With r²SCAN-D4//ωB97X-D3(BJ), we obtain for the gas-phase EI fragmentation pathway CH2(SiH3)2 + e⁻ → SiH3CHSiH3 + H⁺ + 2e⁻ (parent molecule: 1,3-disilapropane) (remark: not checked against measurements) a thermochemical threshold energy at 0 K of 17.60 eV.
With PBEsol, we obtain for polar o-Hf0.5Zr0.5O2 with 6.25% of the cations replaced by Gd and 1.56% of the O sites left vacant as compensation ((111) thin film under 0% epitaxial strain, equal biaxial, one Hf15Zr15Gd2O63 SQS supercell, single-domain, Cartesian 1 along the longest lattice vector of the polar cell, 3 along +P with fluorite as the zero of polarization) (remark: not checked against measurements) a piezoelectric constant d33,f of a clamped film (along its normal) of -2.10 pm/V.